DFT results

Calculations on Mn on Ga's site next to Si on Ga's site in wurtzite GaN (space group P63mc) (charge +1, spin 2, about Cs symmetry, nucleus: Ga with 4 N at 1.94 to 1.95 Å, 3.2 Å from the atom with the most spin, mean of 2 alike) with PBEsol on HSE06 geometries (remark: the isotropic part lacks core polarization) yield an A_iso(⁶⁹Ga) of 20.7 MHz and a Ga-69 dipolar hyperfine constant A_dip (A∥ = A_iso + 2A_dip) of 1.53 MHz.